Simulation summary

[r2SCAN meta-GGA] Rb2Mo(IO3)6 (#148): ⟨q_Bader⟩(Rb) = 0.90 e, ⟨q_Bader⟩(Mo) = 2.42 e, ⟨q_Bader⟩(I) = 2.68 e, ⟨q_Bader⟩(O) = -1.13 e
[r²SCAN+rVV10] K4AgBr5 (I4): ⟨q_Bader⟩(K) = 0.83 e, ⟨q_Bader⟩(Ag) = 0.53 e, ⟨q_Bader⟩(Br) = -0.77 e
[r2SCAN meta-GGA] Nb3Ni3Rh2 (#47): ⟨q_Bader⟩(Nb) = 1.05 e, ⟨q_Bader⟩(Ni) = -0.42 e, ⟨q_Bader⟩(Rh) = -0.96 e
[r2SCAN meta-GGA] Cu2InSeS2 (#9): ⟨q_Bader⟩(Cu) = 0.55 e, ⟨q_Bader⟩(In) = 1.25 e, ⟨q_Bader⟩(Se) = -0.65 e, ⟨q_Bader⟩(S) = -0.85 e
[r²SCAN+U] MgCo2V2O8 (Pm): ⟨q_Bader⟩(Mg) = 1.75 e, ⟨q_Bader⟩(Co) = 1.48 e, ⟨q_Bader⟩(V) = 2.26 e, ⟨q_Bader⟩(O) = -1.15 e
[r2SCAN meta-GGA] Sc5Pt2Au (#55): ⟨q_Bader⟩(Sc) = 1.53 e, ⟨q_Bader⟩(Pt) = -2.57 e, ⟨q_Bader⟩(Au) = -2.53 e
[r2SCAN meta-GGA] Sc4Rh2Cu3 (#12): ⟨q_Bader⟩(Sc) = 1.50 e, ⟨q_Bader⟩(Rh) = -1.81 e, ⟨q_Bader⟩(Cu) = -0.80 e
[r2SCAN meta-GGA] Pu5Os3 (#140): ⟨q_Bader⟩(Pu) = 0.94 e, ⟨q_Bader⟩(Os) = -1.56 e
[r2SCAN meta-GGA] Ba2SrTc2N6 (#12): ⟨q_Bader⟩(Ba) = 1.54 e, ⟨q_Bader⟩(Sr) = 1.58 e, ⟨q_Bader⟩(Tc) = 1.51 e, ⟨q_Bader⟩(N) = -1.28 e
[r2SCAN meta-GGA] TaWMo6 (#123): ⟨q_Bader⟩(Ta) = 0.60 e, ⟨q_Bader⟩(W) = -0.20 e, ⟨q_Bader⟩(Mo) = -0.07 e
[r²SCAN+rVV10] Na2Pb3S4 (C2/m): ⟨q_Bader⟩(Na) = 0.84 e, ⟨q_Bader⟩(Pb) = 1.01 e, ⟨q_Bader⟩(S) = -1.18 e
[r2SCAN meta-GGA] Ag5SbSe5 (#12): ⟨q_Bader⟩(Ag) = 0.37 e, ⟨q_Bader⟩(Sb) = 1.07 e, ⟨q_Bader⟩(Se) = -0.58 e
[r2SCAN meta-GGA] NiZn5 (P-62m): ⟨q_Bader⟩(Ni) = -0.35 e, ⟨q_Bader⟩(Zn) = 0.07 e
[r²SCAN+rVV10] C8H24Cu5N34 (#2): ⟨q_Bader⟩(Cu) = 1.10 e, ⟨q_Bader⟩(C) = 0.29 e, ⟨q_Bader⟩(N) = -0.32 e, ⟨q_Bader⟩(H) = 0.12 e
[r2SCAN meta-GGA] Cu6InO8Cl (#225): ⟨q_Bader⟩(Cu) = 1.21 e, ⟨q_Bader⟩(In) = 2.01 e, ⟨q_Bader⟩(Cl) = -0.77 e, ⟨q_Bader⟩(O) = -1.07 e
[r2SCAN meta-GGA] Mn3NiRh2As3 (#38): ⟨q_Bader⟩(Mn) = 0.95 e, ⟨q_Bader⟩(Ni) = -0.04 e, ⟨q_Bader⟩(Rh) = -0.46 e, ⟨q_Bader⟩(As) = -0.63 e
[r²SCAN+U] NaCrW2O8 (P2/c): ⟨q_Bader⟩(Na) = 0.90 e, ⟨q_Bader⟩(Cr) = 1.93 e, ⟨q_Bader⟩(W) = 3.17 e, ⟨q_Bader⟩(O) = -1.15 e
[r2SCAN meta-GGA] europium hydride chloride (EuHCl) (#129): ⟨q_Bader⟩(Eu) = 1.51 e, ⟨q_Bader⟩(H) = -0.69 e, ⟨q_Bader⟩(Cl) = -0.82 e
[r2SCAN meta-GGA] CoGa3 (#63): ⟨q_Bader⟩(Co) = -0.47 e, ⟨q_Bader⟩(Ga) = 0.16 e
[r2SCAN meta-GGA] Mg4InSn (#123): ⟨q_Bader⟩(Mg) = 1.45 e, ⟨q_Bader⟩(In) = -2.90 e, ⟨q_Bader⟩(Sn) = -2.92 e
[r²SCAN+rVV10] DyH2Br (#166): ⟨q_Bader⟩(Dy) = 1.91 e, ⟨q_Bader⟩(H) = -0.63 e, ⟨q_Bader⟩(Br) = -0.65 e
[r2SCAN meta-GGA] YMn3Ge2 (#12): ⟨q_Bader⟩(Y) = 1.68 e, ⟨q_Bader⟩(Mn) = 0.28 e, ⟨q_Bader⟩(Ge) = -1.27 e
[r2SCAN meta-GGA] cesium hexafluoroosmate(IV) (Cs2OsF6) (#164): ⟨q_Bader⟩(Cs) = 0.94 e, ⟨q_Bader⟩(Os) = 2.32 e, ⟨q_Bader⟩(F) = -0.70 e
[r2SCAN meta-GGA] LaMgPt2Al (#119): ⟨q_Bader⟩(La) = 1.65 e, ⟨q_Bader⟩(Mg) = 1.57 e, ⟨q_Bader⟩(Pt) = -2.43 e, ⟨q_Bader⟩(Al) = 1.65 e